Computed values

## rutile tin dioxide [P4<sub>2</sub>/mnm], Sn-site Er
HSE06 results
nearest-neighbour Er–O distance, charge state +1: 2.08 Å
Er off-site displacement, q = +1: 0.42 Å
nearest-neighbour Er–O distance, charge state 0: 2.13 Å
Er off-site displacement, q = 0: 0.16 Å
nearest-neighbour Er–O distance, charge state -1: 2.19 Å
Er off-site displacement, q = -1: 0.00 Å

## t-HfO2, Er substitutional on Hf (Er_Hf)
HSE06 results
remark: this charge state isn't settled
nearest-neighbour Er–O distance, charge state +1: 2.16 Å
Er off-site displacement, q = +1: 0.09 Å
nearest-neighbour Er–O distance, charge state -1: 2.22 Å
Er off-site displacement, q = -1: 0.00 Å

## ZnInGaO4 [R3m, #160], Er substitutional on Zn (Er_Zn)
DD-RSH-CAM results
nearest-neighbour Er–O distance, charge state +1: 2.12 Å
Er off-site displacement, q = +1: 0.01 Å

## zircon (ZrSiO4), Er substitutional on Zr (Er_Zr)
HSE06 results
nearest-neighbour Er–O distance, charge state +1: 2.13 Å
Er off-site displacement, q = +1: 0.22 Å
nearest-neighbour Er–O distance, charge state -1: 2.23 Å
Er off-site displacement, q = -1: 0.00 Å